{"compound": "a-HfO2 with an OH site density of 6.7 sites/nm²", "system": "reaction C4H11O3Si* + H2O → Si(nBu)(OH)3 + OH* at a full inhibitor layer of butyltrihydroxysilane (bound by Si(nBu)(OH)3 + OH* → SiC4H11O3* + H2O; 4.2 per nm²), supercell area 1.19 nm², p_gas = 10 Pa", "method": "transition-state theory on r2SCAN+rVV10", "remark": "this method missed its lab check on layers' densities and losses; a higher saddle may lie on the way; a lower path may exist; one patch of a glass that a learned potential made; the reference surface relaxed to a lower form", "Arrhenius activation energy of the reaction from the adsorbed state (250 °C) [eV]": 1.00, "log10 of the prefactor of the reaction from the adsorbed state in s⁻¹ (250 °C)": 12.3, "log10 of the rate constant of the reaction from the adsorbed state in s⁻¹ (250 °C)": 2.7, "log10 of the reverse rate constant in s⁻¹ (250 °C)": 9.5, "log10 of the reaction probability per collision (250 °C)": -7.5}